First-principles data

Within DFT-PBEsol, RuNi2Al3 (Cmmm) (remark: without LO-TO splitting) is found to have a top zone-centre optical mode of 399 cm^-1.

A copper dopant on a cobalt site (CuCo) in tetragonal RuCo2NiSi8 (P4/mmm) (1-in-4 replacement) was studied in DFT-PBEsol, where its average DOS within approximately ±0.4 eV of the Fermi level equals 0.308 states/eV per atom.

hexagonal TiSiC2 (P6_3mc) was studied in DFT-PBEsol, where its E_f equals -0.09 eV/atom.

trigonal Fe3Co3NiPd2(10-10) (P31m) (7.7 Å thin film) was studied in DFT-PBEsol, where its workfunction equals 4.52 eV.

In the lab, GaAs (F-43m) shows an ionisation energy of 5.4 eV. Within DFT-PBE, wurtzite GaAs(11-20) (6.1 Å thin film) is found to have a VBM depth below vacuum of 5.32 eV.

tetragonal AgGaS2(110) (8.2 Å thin film) was studied in DFT (LDA), where its E_vac − E_CBM equals 4.74 eV.

Within DFT-PBE, a cobalt dopant on a copper site (CoCu) (8-fold site) in tetragonal BaCu3Ga4 (P4/mmm) (16.7% Co substitution) is found to have an average DOS within approximately ±0.4 eV of the Fermi level of 0.516 states/eV per atom.

A (010)-cut slab of WMoSi4 (film thickness ca. 8 Å, Miller indices {001} in the underlying tetragonal lattice, Ge substitution at the outermost Si positions) was studied in PW91, where its workfunction equals 4.39 eV.

Within WC, a freestanding sheet of CrBr3 (remark: doubtful: it includes the strain energy of another functional's geometry) is found to have an E_f of -0.94 eV/atom.

Within RPBE, trigonal Li2F(11-20) (P-3m1) (7.2 Å thin film) is found to have an average DOS within approximately ±0.2 eV of the Fermi level of 0.201 states/eV per atom.

Within SevenNet-0 (machine-learned potential), an antimony dopant on a tin site (SbSn) in monoclinic Y2Al3SnSi (Cm) (1-in-4 replacement) is found to have a ΔE_sub of -0.18 eV.

Within SevenNet-0 (machine-learned potential), orthorhombic CoNiGeSi(110) (Pmm2) (4.4 Å thin film) (remark: doubtful: the cells may differ in a second way, such as a distortion that only some of them made, so their differences needn't come from the stated change) is found to have a surface energy of 0.88 J m-2.